Relaxed structures from a DFT study of Y on Sn's site in Zn2SnO4 (P4122)

They can include metastable forms and reference structures, such as a clean host or a free molecule. Learned potentials proposed many of the starting structures, and made any amorphous part.

A periodic cell (O64Sn15YZn32, charge -1), relaxed in r2SCAN with forces of up to 0.28 eV/Å left:
112
Lattice="6.133 6.133 -8.6148 6.133 -6.133 -8.6148 -6.133 6.133 -8.6148" pbc="T T T"
Zn 4.765 6.14 -23.701
O 6.058 4.559 -23.622
O 4.55 3.219 -21.633
O 4.563 6.082 -21.596
O 7.705 3.208 -21.457
Zn 6.128 4.765 -21.539
O 2.931 4.567 -19.471
O 6.196 4.577 -19.452
Sn 7.555 3.067 -19.387
O 6.178 1.569 -19.35
O 9.047 1.582 -19.306
O 2.935 7.71 -19.3
Zn 4.588 4.555 -18.295
O 7.714 0.067 -17.291
O 7.725 2.94 -17.322
O 1.455 2.987 -17.347
O 1.563 6.191 -17.286
O 1.573 9.028 -17.322
O 10.682 0.067 -17.175
Y 3.066 1.328 -17.233
Zn 6.125 1.385 -17.228
Sn 9.198 1.446 -17.235
O 4.57 6.189 -17.18
Sn 3.068 7.553 -17.23
O 4.677 2.987 -17.12
Zn 1.542 4.556 -16.172
Zn 1.518 10.668 -16.167
Zn 7.685 4.571 -16.145
O 9.351 1.582 -15.162
O 3.197 7.71 -15.163
Zn 4.781 0.014 -15.066
O -0.047 1.57 -15.117
O 6.104 1.577 -15.112
Sn -1.422 3.068 -15.075
Sn 4.71 3.072 -15.075
Zn -1.385 6.133 -15.08
Zn 4.753 6.132 -15.08
O -0.07 7.703 -15.131
Sn -1.45 9.201 -15.078
O 3.186 -1.583 -15.002
O 6.084 -1.584 -14.999
O 9.33 -1.571 -14.997
O 3.267 1.584 -15.012
O -0.064 4.578 -15.013
O 3.2 4.567 -14.996
O 6.084 4.584 -15.001
Zn 1.59 1.57 -13.988
Zn 7.711 1.567 -13.999
Zn 1.553 7.695 -14.003
O 4.534 -2.93 -13.019
O 4.57 -0.068 -12.959
O -1.574 3.207 -13.006
O 4.574 3.237 -12.994
O -1.565 6.074 -12.987
O 4.556 6.088 -12.983
O 7.691 -2.896 -12.859
Sn 3.063 -1.431 -12.932
Zn 6.136 -1.37 -12.924
Sn 9.196 -1.426 -12.923
O 1.565 -0.058 -12.864
O 7.708 -0.044 -12.868
Sn -3.064 4.701 -12.918
Sn 3.068 4.705 -12.929
Zn 0.004 4.764 -12.924
Zn 6.13 4.762 -12.923
O 1.569 6.082 -12.869
O 1.581 3.218 -12.833
O 7.73 3.202 -12.834
Zn 4.591 1.574 -11.867
Zn -1.592 7.703 -11.863
Zn 4.553 7.7 -11.855
Zn -1.552 1.561 -11.845
O 2.924 -1.579 -10.859
O 6.178 4.549 -10.85
O 2.934 4.563 -10.855
Sn 7.553 -3.062 -10.777
O 6.179 -1.549 -10.847
Zn 1.385 0 -10.771
Zn 7.512 -0.002 -10.771
Sn 1.452 3.065 -10.773
Sn 7.574 3.073 -10.77
O -3.186 4.551 -10.848
O 0.076 4.558 -10.843
Zn 1.367 6.14 -10.766
O -3.269 7.717 -10.84
O 6.159 -4.557 -10.741
O 0.07 1.569 -10.718
O 2.941 1.578 -10.69
O 6.199 1.569 -10.719
Zn 4.578 -1.563 -9.703
Zn -1.517 4.536 -9.686
Zn 4.583 4.587 -9.691
O 1.571 0.059 -8.669
O 1.578 2.931 -8.704
O -4.734 6.062 -8.72
Zn 6.14 -4.748 -8.624
O 4.561 0.06 -8.566
Zn 0.001 1.37 -8.615
Sn 3.065 1.439 -8.62
Zn 6.132 1.372 -8.618
O 4.54 -3.194 -8.527
O -1.571 2.896 -8.532
O 4.553 2.929 -8.531
O -1.4 6.062 -8.518
Zn 1.546 4.589 -7.544
O -0.066 1.57 -6.516
O 3.193 1.579 -6.549
Sn -1.443 3.07 -6.469
O 3.208 -1.578 -6.377
Zn 1.544 1.573 -5.371
O 1.563 -0.068 -4.277
Zn 1.348 0.012 -2.171

A periodic cell (O64Sn15YZn32, charge +1), relaxed in r2SCAN with forces of up to 0.23 eV/Å left:
112
Lattice="6.133 6.133 -8.6148 6.133 -6.133 -8.6148 -6.133 6.133 -8.6148" pbc="T T T"
Zn 4.802 6.146 -23.722
O 4.565 3.22 -21.647
O 4.589 6.081 -21.628
Zn 6.145 4.754 -21.544
O 7.702 3.184 -21.428
Zn 4.575 7.676 -20.471
O 2.935 4.55 -19.489
O 6.197 4.576 -19.452
O 2.854 1.61 -19.449
Sn 7.547 3.06 -19.374
O 9.039 1.568 -19.291
O 2.935 7.695 -19.307
O 6.123 1.572 -19.247
Zn 4.601 4.625 -18.325
O 1.35 3.056 -17.394
O 7.64 0.107 -17.254
O 7.748 2.965 -17.303
O 1.559 6.184 -17.308
O 1.575 9.001 -17.33
O 10.753 0.108 -17.208
Sn 9.196 1.432 -17.23
Y 3.058 1.726 -17.227
O 4.571 6.181 -17.155
Sn 3.066 7.533 -17.231
Zn 6.236 1.596 -17.144
O 4.772 3.051 -17.069
Zn 1.527 4.629 -16.137
Zn 1.599 10.484 -16.028
O 0.008 1.574 -15.217
O 9.358 1.568 -15.17
O 3.195 7.695 -15.155
O 5.993 -1.503 -15.09
O 6.046 1.522 -15.131
Sn -1.417 3.062 -15.085
Zn 4.755 6.134 -15.062
Zn -1.371 6.151 -15.079
O -0.052 7.716 -15.132
Sn -1.44 9.206 -15.095
O 9.347 -1.554 -15.024
Zn 4.623 0.024 -14.999
O 3.278 1.608 -15.008
Sn 4.74 3.099 -14.976
O 3.193 4.547 -14.972
O -0.067 4.578 -15.008
O 6.105 4.596 -14.966
O -0.046 10.7 -15.046
O 3.199 -1.635 -14.895
Zn 1.584 1.554 -13.953
Zn 7.705 1.554 -14.009
Zn 1.557 7.678 -13.989
O 4.582 -2.944 -12.98
Zn 6.141 -1.335 -12.979
O -1.571 3.183 -13.032
O -1.58 6.054 -12.991
O 4.547 6.083 -12.962
O 7.687 -2.882 -12.922
Sn 3.083 -1.465 -12.857
Sn 9.215 -1.418 -12.949
O 1.578 -0.08 -12.855
O 4.558 -0.065 -12.929
O 7.715 -0.049 -12.887
O 7.681 3.19 -12.867
O 4.575 3.252 -12.926
Sn 3.047 4.716 -12.897
Zn -0.014 4.755 -12.916
Zn 6.121 4.8 -12.867
O 1.565 3.219 -12.816
O 1.541 6.082 -12.835
Zn -1.588 7.689 -11.892
Zn 4.566 1.562 -11.826
Zn 4.559 7.686 -11.838
O -3.201 4.498 -10.953
Sn 7.525 -3.034 -10.873
O 6.157 -1.539 -10.883
O 2.911 -1.587 -10.817
Zn 1.368 0.016 -10.767
Zn 7.506 0.001 -10.786
Sn 1.438 3.074 -10.752
Sn 7.569 3.053 -10.791
O 0.044 4.567 -10.801
O 2.916 4.579 -10.823
O 6.271 4.631 -10.757
O 6.218 -4.611 -10.718
O 0.051 1.582 -10.714
O 2.92 1.583 -10.681
O 6.191 1.571 -10.722
Zn 1.332 6.145 -10.741
Zn -1.601 4.351 -9.818
Zn 4.576 -1.513 -9.7
Zn 4.595 4.584 -9.701
Zn 6.019 -4.535 -8.709
O 1.563 0.081 -8.671
O 1.574 2.942 -8.689
O 4.567 0.082 -8.561
Zn -0.003 1.379 -8.61
Zn 6.133 1.382 -8.621
Sn 3.065 1.452 -8.617
O -3.827 5.759 -8.645
O -2.305 5.762 -8.59
O 4.511 -3.167 -8.543
O -1.577 2.867 -8.517
O 4.556 2.943 -8.543
Zn 1.555 -1.514 -7.533
Zn 1.535 4.584 -7.532
O 3.211 1.583 -6.552
O -0.061 1.571 -6.511
O 3.22 -1.586 -6.416
Sn -1.439 3.052 -6.44
Zn 1.565 1.562 -5.406
Sn 3.048 -1.465 -4.377
O 1.574 -0.065 -4.302
Zn 1.51 0.024 -2.232

A periodic cell (O64Sn15YZn32, atomic moments summing to 0.9 μB), relaxed in r2SCAN with forces of up to 0.23 eV/Å left:
112
Lattice="6.133 6.133 -8.6148 6.133 -6.133 -8.6148 -6.133 6.133 -8.6148" pbc="T T T"
Zn 4.763 6.141 -23.697
O 6.056 4.562 -23.621
O 4.545 3.218 -21.629
O 4.564 6.083 -21.597
O 7.702 3.205 -21.459
Zn 6.127 4.763 -21.538
O 2.928 4.553 -19.47
O 6.195 4.576 -19.453
Sn 7.553 3.068 -19.392
O 6.172 1.567 -19.338
O 9.044 1.582 -19.302
O 2.937 7.71 -19.3
Zn 4.591 4.562 -18.297
O 7.708 0.071 -17.287
O 7.719 2.937 -17.318
O 1.454 2.98 -17.349
O 1.561 6.188 -17.292
O 1.574 9.032 -17.322
O 10.689 0.07 -17.179
Y 3.066 1.343 -17.234
Zn 6.137 1.403 -17.222
Sn 9.198 1.448 -17.233
O 4.571 6.187 -17.173
Sn 3.067 7.548 -17.231
O 4.746 -0.067 -17.119
O 4.676 2.98 -17.119
Zn 1.539 4.561 -16.17
Zn 1.508 10.662 -16.163
O 9.354 1.582 -15.164
O 3.195 7.711 -15.163
Zn 4.773 0.018 -15.056
O -0.04 1.568 -15.128
O 6.104 1.578 -15.112
Sn -1.421 3.069 -15.071
Sn 4.716 3.074 -15.071
Zn -1.386 6.133 -15.081
Zn 4.748 6.137 -15.079
O -0.072 7.704 -15.133
Sn -1.453 9.201 -15.077
O 3.185 -1.574 -15.008
O 6.073 -1.565 -14.998
O 9.329 -1.566 -14.997
O 3.277 1.565 -15.011
O -0.062 4.576 -15.011
O 3.202 4.553 -14.998
O 6.089 4.588 -14.995
Zn 1.586 1.566 -13.983
Zn 7.715 1.563 -13.995
Zn 1.548 7.693 -14.005
O 4.534 -2.927 -13.019
O 4.579 -0.072 -12.969
O -1.569 3.204 -13.004
O 4.585 3.235 -12.989
O -1.567 6.073 -12.986
O 4.562 6.083 -12.986
O 7.678 -2.897 -12.865
Sn 3.056 -1.436 -12.931
Zn 6.138 -1.389 -12.922
Sn 9.196 -1.425 -12.924
O 1.566 -0.059 -12.865
O 7.703 -0.049 -12.866
Sn -3.056 4.696 -12.92
Sn 3.069 4.708 -12.929
Zn 6.126 4.743 -12.928
Zn 0.005 4.762 -12.924
O 1.569 6.082 -12.869
O 1.587 3.217 -12.836
O 7.731 3.206 -12.832
Zn 4.593 1.568 -11.858
Zn -1.587 7.7 -11.87
Zn 4.547 7.695 -11.858
Zn -1.547 1.559 -11.842
O 2.925 -1.58 -10.86
O 6.173 -1.545 -10.858
O 2.935 4.566 -10.856
O 6.189 4.566 -10.853
Sn 7.547 -3.059 -10.782
Zn 1.386 0 -10.769
Zn 7.516 0.004 -10.772
Sn 1.453 3.066 -10.772
Sn 7.58 3.071 -10.768
O -3.185 4.56 -10.842
O 0.077 4.561 -10.843
Zn 1.369 6.141 -10.769
O -3.278 7.7 -10.842
O 6.159 -4.556 -10.741
O 0.072 1.569 -10.716
O 2.942 1.578 -10.691
O 6.201 1.574 -10.718
Zn 4.573 -1.556 -9.702
Zn -1.507 4.529 -9.687
Zn 4.581 4.582 -9.693
O 1.57 0.059 -8.671
O 1.579 2.931 -8.703
O -4.749 6.067 -8.73
Zn 6.127 -4.73 -8.63
O 4.562 0.059 -8.565
Zn 0.002 1.372 -8.616
Sn 3.066 1.437 -8.618
Zn 6.13 1.372 -8.617
O 4.546 -3.197 -8.531
O -1.573 2.9 -8.53
O 4.554 2.931 -8.532
Zn 1.559 -1.554 -7.532
Zn 1.548 4.585 -7.543
O -0.067 1.575 -6.516
O 3.192 1.579 -6.547
Sn -1.448 3.07 -6.469
O 3.208 -1.58 -6.376
Zn 1.543 1.568 -5.38
O 1.554 -0.073 -4.269
Zn 1.356 0.017 -2.181

A periodic cell (O160Sn39YZn80, charge -1), relaxed in r2SCAN:
280
Lattice="6.133 12.266 -8.6148 6.133 12.266 8.6148 12.266 -6.133 -8.6148" pbc="T T T"
Zn 17.035 6.135 -15.079
O 18.349 7.699 -15.11
O 16.808 3.2 -12.997
O 16.827 6.072 -12.972
O 16.824 9.339 -13.003
Sn 15.328 4.701 -12.922
O 13.828 6.075 -12.869
Zn 18.401 10.891 -12.919
O 13.854 9.33 -12.847
O 19.971 9.354 -12.823
Zn 16.85 7.695 -11.853
O 15.187 4.558 -10.851
O 12.338 10.682 -10.85
O 15.197 10.683 -10.859
Zn 13.643 -0.009 -10.764
Sn 13.697 3.063 -10.772
O 12.324 4.564 -10.824
Zn 13.64 6.129 -10.768
Sn 13.708 9.19 -10.777
Sn 19.833 9.205 -10.762
O 18.458 10.704 -10.814
Zn 19.778 12.269 -10.767
O 12.323 1.566 -10.716
O 15.193 1.582 -10.686
O 12.328 7.694 -10.718
O 15.199 7.705 -10.687
O 18.459 7.702 -10.71
O 18.46 13.836 -10.715
O 21.332 13.85 -10.685
Zn 10.706 4.569 -9.696
Zn 16.834 4.581 -9.697
Zn 10.748 10.676 -9.684
Zn 16.835 10.714 -9.697
O 13.731 -3.153 -8.722
O 13.83 0.07 -8.667
O 13.842 2.93 -8.702
O 13.832 6.193 -8.669
O 7.71 9.025 -8.698
O 13.843 9.062 -8.704
O 7.548 12.195 -8.714
O 13.852 12.327 -8.678
O 19.972 12.33 -8.668
O 19.979 15.193 -8.7
Zn 12.279 -4.756 -8.62
O 10.702 0.054 -8.561
Zn 12.267 1.373 -8.615
Sn 15.332 1.433 -8.617
O 10.705 6.176 -8.558
O 16.831 6.195 -8.561
Sn 9.204 7.547 -8.615
Zn 12.266 7.508 -8.612
Zn 18.399 7.51 -8.611
Sn 15.332 7.569 -8.616
O 16.84 12.329 -8.566
Zn 12.254 13.648 -8.607
Zn 18.404 13.642 -8.614
Sn 15.338 13.702 -8.622
Sn 21.473 13.704 -8.618
O 10.689 2.923 -8.531
O 10.696 9.027 -8.527
O 16.819 9.063 -8.535
O 10.852 12.2 -8.51
O 16.83 15.196 -8.537
Zn 13.816 -1.573 -7.557
Zn 7.687 4.564 -7.543
Zn 13.819 4.572 -7.545
Zn 7.654 10.67 -7.538
Zn 13.804 10.718 -7.543
Zn 19.957 10.711 -7.537
Zn 19.955 16.838 -7.543
O 9.343 -4.556 -6.539
Sn 10.846 -3.066 -6.461
Zn 10.892 -0.003 -6.461
O 9.341 1.574 -6.547
O 12.206 1.568 -6.513
O 15.469 1.582 -6.547
Sn 10.833 3.066 -6.461
Zn 10.889 6.131 -6.458
Zn 17.023 6.136 -6.46
O 6.072 7.697 -6.512
O 9.341 7.698 -6.543
O 12.204 7.694 -6.509
O 15.469 7.712 -6.548
O 18.338 7.705 -6.514
Sn 4.692 9.194 -6.453
Sn 10.829 9.202 -6.46
Sn 16.962 9.205 -6.466
Zn 17.017 12.269 -6.464
O 12.235 13.838 -6.49
O 15.482 13.843 -6.548
O 18.343 13.835 -6.517
O 21.603 13.841 -6.547
Sn 10.843 15.333 -6.454
Sn 16.967 15.333 -6.467
Zn 17.019 18.396 -6.462
O 9.339 -1.58 -6.38
O 12.207 -1.558 -6.394
O 9.336 4.55 -6.378
O 12.207 4.565 -6.407
O 15.466 4.556 -6.382
O 6.06 10.687 -6.376
O 9.321 10.67 -6.375
O 12.222 10.676 -6.368
O 15.463 10.688 -6.38
O 18.333 10.707 -6.418
Zn 10.911 12.277 -6.444
O 9.396 13.848 -6.401
O 12.22 16.848 -6.376
O 15.47 16.818 -6.379
O 18.34 16.834 -6.409
O 21.596 16.816 -6.374
Zn 7.692 1.551 -5.39
Zn 13.828 1.553 -5.39
Zn 7.695 7.687 -5.39
Zn 13.824 7.69 -5.389
Zn 7.721 13.836 -5.367
Zn 13.84 13.818 -5.382
Zn 19.959 13.823 -5.389
Zn 19.963 19.952 -5.394
O 10.701 -0.057 -4.358
O 4.559 3.215 -4.402
O 10.689 3.206 -4.392
O 16.815 3.204 -4.401
O 4.567 6.077 -4.367
O 10.697 6.067 -4.358
O 16.825 6.074 -4.371
O 10.677 9.327 -4.387
O 16.811 9.337 -4.4
O 16.829 12.21 -4.369
O 10.71 15.504 -4.365
O 16.825 15.472 -4.395
O 16.832 18.337 -4.362
O 10.695 18.353 -4.356
Zn 6.137 -1.38 -4.314
Sn 9.203 -1.434 -4.312
O 7.703 -0.063 -4.258
Sn 9.194 4.695 -4.308
Sn 15.331 4.7 -4.31
Zn 6.129 4.756 -4.308
Zn 12.265 4.756 -4.307
O 7.699 6.072 -4.257
O 13.83 6.073 -4.255
Sn 9.195 10.832 -4.309
Sn 15.332 10.83 -4.307
Zn 6.129 10.89 -4.299
Zn 12.27 10.878 -4.298
Zn 18.401 10.895 -4.315
O 10.71 12.185 -4.332
O 19.97 12.219 -4.256
Sn 9.2 16.971 -4.307
Zn 12.261 17.028 -4.298
Sn 15.33 16.963 -4.308
Zn 18.398 17.022 -4.309
O 13.832 -0.051 -4.246
O 7.712 3.199 -4.231
O 13.843 3.205 -4.225
O 7.708 9.331 -4.221
O 13.848 9.329 -4.217
O 19.953 9.369 -4.244
O 7.694 12.203 -4.238
O 13.839 12.205 -4.243
O 13.856 15.464 -4.216
O 19.971 15.472 -4.226
O 13.836 18.34 -4.248
Zn 4.544 1.56 -3.245
Zn 10.71 1.561 -3.235
Zn 4.573 7.685 -3.227
Zn 10.706 7.689 -3.233
Zn 16.832 7.692 -3.24
Zn 10.711 13.834 -3.249
Zn 16.845 13.825 -3.238
Zn 10.717 19.968 -3.235
Zn 16.844 19.959 -3.236
O 2.871 1.58 -2.209
Sn 7.554 3.06 -2.159
Sn 13.702 3.069 -2.155
O 2.93 4.565 -2.237
O 6.195 4.571 -2.22
O 9.058 4.551 -2.241
O 12.326 4.568 -2.208
O 15.196 4.556 -2.238
Zn 7.507 6.128 -2.153
Zn 13.645 6.133 -2.153
Sn 7.564 9.197 -2.155
Sn 13.701 9.194 -2.15
Sn 19.822 9.199 -2.154
O 6.19 10.698 -2.202
O 9.057 10.683 -2.233
O 12.328 10.693 -2.199
O 15.195 10.682 -2.234
O 18.445 10.714 -2.237
Zn 7.511 12.266 -2.153
Zn 13.643 12.263 -2.154
Sn 13.702 15.328 -2.153
O 9.058 16.832 -2.231
O 12.333 16.833 -2.197
O 15.197 16.817 -2.236
Zn 13.646 18.399 -2.154
Sn 13.707 21.467 -2.152
Zn 7.497 -0.004 -2.149
O 6.183 1.561 -2.118
O 9.062 1.578 -2.079
O 6.191 7.697 -2.098
O 9.058 7.705 -2.069
O 12.321 7.696 -2.1
O 15.187 7.704 -2.068
O 18.431 7.702 -2.122
O 9.063 13.85 -2.068
O 12.325 13.83 -2.099
O 15.2 13.841 -2.07
O 12.33 19.963 -2.1
O 15.199 19.966 -2.071
Zn 4.589 4.558 -1.053
Zn 10.702 4.577 -1.086
Zn 16.859 4.587 -1.076
Zn 10.703 10.71 -1.083
Zn 16.855 10.698 -1.078
Zn 10.706 16.845 -1.084
O 7.731 2.93 -0.093
O 7.698 6.188 -0.052
O 13.824 6.191 -0.052
O 7.709 9.056 -0.084
O 13.836 9.055 -0.079
O 7.7 12.325 -0.054
O 13.833 12.321 -0.054
O 7.71 15.195 -0.079
O 13.847 15.185 -0.082
O 13.835 18.443 -0.053
Y 3.065 1.327 0.002
Zn 6.132 7.506 0.002
Zn 12.262 7.508 -0.002
Sn 9.197 7.561 0
Sn 15.33 7.564 0.004
Zn 12.267 13.64 -0.002
Sn 9.199 13.701 0.001
Sn 15.336 13.692 -0.003
Zn 12.272 19.773 0.001
O 4.668 2.98 0.114
O 4.569 6.203 0.053
O 10.698 6.189 0.052
O 16.815 6.191 0.064
O 4.551 9.067 0.078
O 10.684 9.058 0.081
O 16.801 9.062 0.091
O 10.698 12.324 0.054
O 10.687 15.195 0.082
O 10.704 18.46 0.052
O 10.692 21.332 0.088
Zn 7.674 4.563 1.074
Zn 7.688 10.704 1.073
Zn 13.825 10.702 1.073
O 6.072 7.702 2.1
O 9.34 7.705 2.067
O 12.205 7.696 2.098
Sn 4.695 9.2 2.147
O 9.334 13.847 2.071
O 12.205 13.832 2.095
O 3.203 4.566 2.243
Zn 4.754 6.127 2.152
Sn 10.832 9.198 2.151
O 6.069 10.698 2.199
O 9.336 10.68 2.233
O 12.208 10.696 2.201
Zn 10.886 12.264 2.154
Sn 10.83 15.334 2.151
O 9.338 16.828 2.234
O 12.208 16.831 2.203
Zn 10.888 18.396 2.153
Zn 7.693 7.683 3.225
Zn 7.687 13.834 3.251
O 10.691 9.332 4.217
O 10.705 12.198 4.239
Sn 9.201 10.83 4.309
Zn 6.13 10.88 4.299
O 7.688 12.186 4.335
Sn 9.198 16.967 4.312
O 7.722 9.325 4.388
O 6.178 10.674 6.369
O 9.08 10.67 6.377
Zn 7.488 12.272 6.447

A periodic cell (O160Sn39YZn80, charge +1), relaxed in r2SCAN:
280
Lattice="6.133 12.266 -8.6148 6.133 12.266 8.6148 12.266 -6.133 -8.6148" pbc="T T T"
O 18.39 7.719 -15.196
Zn 17.062 6.144 -15.091
O 16.834 3.217 -13.016
O 16.856 6.081 -12.996
O 16.809 9.335 -12.99
Sn 15.343 4.711 -12.934
O 13.841 6.078 -12.872
Zn 18.384 10.901 -12.9
O 13.832 9.341 -12.833
O 19.965 9.342 -12.825
Zn 16.838 7.681 -11.836
O 15.199 4.563 -10.865
Zn 13.645 0.01 -10.775
Sn 13.707 3.07 -10.783
O 12.331 4.567 -10.835
Zn 13.642 6.132 -10.772
Sn 13.701 9.194 -10.765
Sn 19.824 9.201 -10.756
O 12.306 10.69 -10.807
O 15.169 10.7 -10.836
O 18.451 10.702 -10.814
Zn 19.774 12.268 -10.762
O 12.329 1.573 -10.724
O 15.2 1.583 -10.689
O 12.319 7.702 -10.715
O 15.19 7.71 -10.683
O 18.453 7.698 -10.711
O 18.457 13.834 -10.711
O 21.329 13.845 -10.688
Zn 10.661 10.472 -9.822
Zn 10.718 4.551 -9.703
Zn 16.831 4.583 -9.694
Zn 16.831 10.7 -9.698
O 13.631 -3.086 -8.76
Zn 12.135 -4.51 -8.692
O 13.83 0.082 -8.678
O 13.843 2.941 -8.708
O 13.832 6.192 -8.671
O 7.716 8.985 -8.708
O 13.838 9.071 -8.693
O 19.971 12.329 -8.667
O 13.769 12.381 -8.65
O 19.983 15.191 -8.697
O 10.707 0.061 -8.558
Zn 12.262 1.395 -8.62
Sn 15.331 1.456 -8.616
O 10.714 6.151 -8.552
O 16.827 6.195 -8.562
Sn 9.207 7.502 -8.614
Zn 12.269 7.492 -8.609
Zn 18.394 7.51 -8.612
Sn 15.328 7.569 -8.612
O 8.44 11.881 -8.637
O 9.962 11.885 -8.588
O 16.824 12.316 -8.569
Zn 18.408 13.638 -8.613
Sn 15.354 13.7 -8.636
Sn 21.474 13.704 -8.622
O 10.691 2.92 -8.53
O 10.692 8.987 -8.518
O 16.813 9.062 -8.534
Zn 12.385 13.874 -8.534
O 16.836 15.187 -8.538
Zn 13.777 -1.488 -7.515
Zn 7.69 4.549 -7.541
Zn 13.825 4.576 -7.538
Zn 13.794 10.728 -7.539
Zn 19.954 10.707 -7.544
Zn 19.962 16.826 -7.536
Zn 7.743 10.468 -7.403
O 15.465 13.847 -6.564
O 21.611 13.849 -6.553
O 9.357 -4.565 -6.534
Zn 10.871 0.006 -6.454
O 9.34 1.571 -6.544
O 12.206 1.561 -6.513
O 15.469 1.584 -6.542
Sn 10.836 3.064 -6.46
Zn 10.894 6.122 -6.451
Zn 17.023 6.131 -6.464
O 6.084 7.71 -6.516
O 9.337 7.694 -6.54
O 12.215 7.694 -6.506
O 15.471 7.707 -6.544
O 18.331 7.703 -6.519
Sn 4.699 9.2 -6.47
Sn 16.957 9.202 -6.466
O 12.134 10.754 -6.457
Zn 17.004 12.268 -6.469
O 12.187 13.789 -6.518
O 18.337 13.825 -6.518
Sn 16.972 15.333 -6.467
Zn 17.025 18.392 -6.463
Sn 10.823 -3.06 -6.433
O 9.325 -1.58 -6.357
O 12.186 -1.556 -6.376
O 9.337 4.544 -6.378
O 12.213 4.561 -6.4
O 15.471 4.555 -6.372
Sn 10.838 9.178 -6.439
O 6.093 10.696 -6.425
O 15.449 10.686 -6.385
O 18.323 10.709 -6.427
Zn 10.776 12.287 -6.358
O 9.409 13.857 -6.406
Sn 10.872 15.353 -6.371
O 15.479 16.82 -6.378
O 18.348 16.828 -6.411
O 21.627 16.838 -6.393
O 9.343 10.627 -6.272
O 12.235 16.851 -6.35
Zn 7.693 1.547 -5.395
Zn 13.822 1.562 -5.383
Zn 7.696 7.674 -5.376
Zn 13.834 7.682 -5.385
Zn 13.843 13.808 -5.385
Zn 19.962 13.828 -5.398
Zn 19.961 19.956 -5.384
Zn 7.71 13.813 -5.338
O 4.557 3.21 -4.401
O 10.69 3.197 -4.39
O 16.834 3.217 -4.382
O 4.572 6.082 -4.368
O 10.704 6.063 -4.358
O 16.84 6.069 -4.355
O 10.722 9.317 -4.36
O 16.814 9.333 -4.395
Zn 18.396 10.929 -4.352
O 16.814 12.217 -4.379
O 16.826 15.465 -4.4
O 10.685 18.347 -4.361
O 16.84 18.328 -4.368
Zn 6.123 -1.383 -4.316
Sn 9.178 -1.424 -4.291
O 10.681 -0.059 -4.349
Sn 9.205 4.69 -4.313
Sn 15.334 4.699 -4.304
Zn 6.135 4.761 -4.323
Zn 12.272 4.75 -4.305
O 7.705 6.063 -4.254
O 19.953 9.371 -4.286
Sn 15.329 10.829 -4.312
Zn 6.143 10.878 -4.299
Zn 12.269 10.882 -4.306
O 10.702 12.186 -4.291
O 13.823 12.198 -4.263
O 19.976 12.221 -4.258
O 10.704 15.5 -4.326
Sn 9.185 16.974 -4.296
Sn 15.338 16.955 -4.309
Zn 18.408 17.018 -4.316
Zn 12.267 17.054 -4.267
O 7.671 -0.051 -4.23
O 13.822 -0.054 -4.25
O 7.706 3.191 -4.229
O 13.85 3.205 -4.218
O 13.839 6.073 -4.248
O 7.712 9.318 -4.2
O 13.835 9.338 -4.232
Sn 9.216 10.796 -4.229
O 7.709 12.181 -4.233
O 13.848 15.457 -4.229
O 19.991 15.477 -4.239
O 13.848 18.34 -4.245
Zn 4.547 1.55 -3.265
Zn 10.71 1.561 -3.229
Zn 4.578 7.702 -3.242
Zn 10.71 7.666 -3.215
Zn 16.827 7.685 -3.242
Zn 10.704 13.827 -3.194
Zn 16.845 13.828 -3.238
Zn 16.843 19.941 -3.248
Zn 10.704 19.963 -3.237
O 18.425 10.725 -2.267
O 2.851 1.596 -2.196
Sn 7.564 3.063 -2.172
O 2.931 4.544 -2.24
O 9.062 4.542 -2.247
O 6.204 4.569 -2.23
O 12.332 4.566 -2.207
O 15.213 4.557 -2.229
Zn 7.522 6.132 -2.157
Zn 13.654 6.126 -2.156
Sn 13.695 9.196 -2.156
Sn 19.788 9.226 -2.239
O 6.187 10.692 -2.2
O 9.052 10.665 -2.186
O 12.329 10.695 -2.198
O 15.187 10.687 -2.246
Zn 13.642 12.26 -2.153
Sn 13.706 15.326 -2.157
O 9.05 16.826 -2.228
O 12.335 16.833 -2.195
O 15.201 16.808 -2.242
Zn 13.653 18.394 -2.153
Sn 13.699 21.448 -2.171
Zn 7.462 0.007 -2.132
O 9.038 1.564 -2.08
Sn 13.704 3.066 -2.15
O 6.181 7.683 -2.093
O 9.055 7.698 -2.066
O 12.336 7.684 -2.097
O 15.203 7.715 -2.059
O 18.473 7.662 -2.096
Sn 7.548 9.183 -2.133
Zn 7.498 12.26 -2.138
O 9.05 13.842 -2.066
O 12.333 13.828 -2.094
O 15.199 13.835 -2.073
O 12.322 19.964 -2.109
O 15.205 19.964 -2.072
O 6.131 1.578 -2.024
Zn 4.615 4.635 -1.092
Zn 10.707 4.57 -1.088
Zn 16.869 4.601 -1.077
Zn 10.725 10.7 -1.058
Zn 16.831 10.743 -1.1
Zn 10.705 16.844 -1.082
O 7.768 2.974 -0.089
O 7.692 6.191 -0.054
O 13.845 6.175 -0.053
O 7.704 9.044 -0.072
O 13.83 9.051 -0.084
O 13.839 12.317 -0.054
O 7.707 15.19 -0.076
O 13.847 15.18 -0.086
O 13.83 18.422 -0.06
Y 3.056 1.702 0.009
O 10.7 6.18 0.05
O 16.896 6.254 0.038
Zn 6.13 7.513 0.009
Zn 12.266 7.492 -0.01
Sn 9.201 7.555 0.001
Sn 15.309 7.565 0.017
O 7.695 12.327 -0.049
Zn 12.272 13.639 0
Sn 9.199 13.697 0
Sn 15.335 13.694 -0.002
O 10.706 18.463 0.049
Zn 12.275 19.761 -0.006
O 4.559 6.207 0.067
O 10.696 9.042 0.073
O 4.555 9.07 0.086
O 16.754 9.115 0.096
O 10.703 12.327 0.051
O 10.686 15.194 0.075
O 10.697 21.342 0.075
O 4.756 3.036 0.151
Zn 7.699 4.609 1.1
Zn 7.678 10.7 1.061
Zn 13.826 10.7 1.069
O 6.068 7.695 2.103
O 9.347 7.699 2.067
O 12.222 7.685 2.09
Sn 10.852 9.183 2.135
Zn 10.899 12.265 2.143
O 9.346 13.843 2.067
O 12.208 13.834 2.096
Sn 10.834 15.337 2.142
Zn 10.896 18.404 2.146
O 3.195 4.538 2.242
Zn 4.75 6.136 2.16
Sn 4.702 9.203 2.156
O 6.072 10.702 2.201
O 9.348 10.668 2.19
O 12.211 10.694 2.2
O 9.342 16.828 2.227
O 12.208 16.835 2.203
Zn 7.694 7.677 3.218
Zn 7.694 13.827 3.203
O 10.69 9.322 4.201
Sn 9.184 10.8 4.234
O 10.688 12.186 4.238
Zn 6.132 10.887 4.31
O 7.698 12.19 4.301
Sn 9.207 16.978 4.295
O 7.68 9.323 4.365
O 9.06 10.631 6.276
Zn 7.625 12.29 6.371
O 6.268 10.758 6.462
